Calculated properties

At the PBE+D3(BJ) level, SbGaSe2Te in #8 (-1.5% biaxial strain parallel to (100), zero out-of-plane strain) shows a density of electronic states g(E) within roughly 0.2 eV on either side of the Fermi level of 0.328 states/eV per atom, an E(ε) − E(0) of 4.113 meV atom⁻¹ and an average in-plane stress (tensile positive) of -1.721 GPa.
According to vdW-DF-cx, NbMo2 in Fmmm (on the lattice of WMo2) has a density of electronic states g(E) within roughly 0.2 eV on either side of the Fermi level of 0.527 states/eV per atom and an average band velocity magnitude at E_F of 8.282 10⁵ m/s.
According to MS2, TaHf in #65 has a density of electronic states g(E) within roughly 0.2 eV on either side of the Fermi level of 1.593 states/eV per atom.
According to PBE, Ni2TlAl in P4/mmm has a density of electronic states g(E) within roughly 0.2 eV on either side of the Fermi level of 0.479 states/eV per atom and an average band velocity magnitude at E_F of 6.479 10⁵ m/s.
At the WC level, NbSiC2 in #186 shows a density of electronic states g(E) within roughly 0.2 eV on either side of the Fermi level of 0.415 states/eV per atom.
According to r²SCAN, BaVS3 in P63/mmc (on the lattice of BaHfS3) has a density of electronic states g(E) within roughly 0.2 eV on either side of the Fermi level of 0.401 states/eV per atom, a spin polarization ratio near the Fermi energy of 94.64 % and a max. atomic spin moment m_s of 1.208 μB.
At the rev-vdW-DF2 level, Hf2NP in #166 (at the lattice parameters of Ti2NP) shows a density of electronic states g(E) within roughly 0.2 eV on either side of the Fermi level of 0.208 states/eV per atom and an average band velocity magnitude at E_F of 5.018 10⁵ m/s.
At the PBEsol level, ZnB2CSi in #31 (pressurized to 4.5 GPa) shows a density of electronic states g(E) within roughly 0.2 eV on either side of the Fermi level of 0.139 states/eV per atom.
According to PBE, ReC2 in P63/mmc has a density of electronic states g(E) within roughly 0.2 eV on either side of the Fermi level of 0.384 states/eV per atom.
According to PBEsol, WMoN2 in P-3m1 (+1% biaxial strain in the (0001) plane) has a density of electronic states g(E) within roughly 0.2 eV on either side of the Fermi level of 0.457 states/eV per atom and an average band velocity magnitude at E_F of 7.077 10⁵ m/s.
According to PBEsol, rutile tungsten dioxide in #136 has a density of electronic states g(E) within roughly 0.2 eV on either side of the Fermi level of 0.241 states/eV per atom.
At the TPSS level, TaScBO in #187 shows a density of electronic states g(E) within roughly 0.2 eV on either side of the Fermi level of 0.234 states/eV per atom.